At the DFT-PBEsol level, rhombohedral Al2 Ga1 In1 Se6 (space group No. 146) (-1% uniaxial strain along [11-20]) shows a lattice constant a of 6.546 Å, a lattice constant c of 17.65 Å, a density of 5.459 g/cm³, a mean distance to the nearest neighbour of 2.536 Å, a shortest distance from Se to its first shell of neighbours of 2.512 Å and a longest distance from Se to its first shell of neighbours of 2.828 Å.
At the PBE+D3(BJ) level, trigonal Se4 Sn1 Ti1 (space group No. 164) (+0.5% biaxial strain in the (0001) plane) shows a lattice constant a of 3.698 Å, a lattice constant c of 11.77 Å, a density of 5.746 g/cm³, a mean distance to the nearest neighbour of 2.640 Å, a shortest distance from Sn to its first shell of neighbours of 2.690 Å and a longest distance from Sn to its first shell of neighbours of 2.690 Å.
According to DFT (r2SCAN), a sheet of SnGeHf2O6 has a lattice constant a of 5.325 Å, a mean distance to the nearest neighbour of 2.043 Å, a height between the outermost atoms of 4.247 Å, a shortest distance from Ge to its first shell of neighbours of 1.986 Å and a longest distance from Ge to its first shell of neighbours of 1.986 Å.
At the DFT-PBEsol level, tetragonal Ca1 O6 Sr1 Zr2 (space group No. 123) (at 10 GPa) shows a lattice constant a of 4.044 Å, a lattice constant c of 8.087 Å, a density of 5.100 g/cm³, a mean distance to the nearest neighbour of 2.184 Å, a shortest distance from O to its first shell of neighbours of 2.006 Å and a longest distance from O to its first shell of neighbours of 2.037 Å.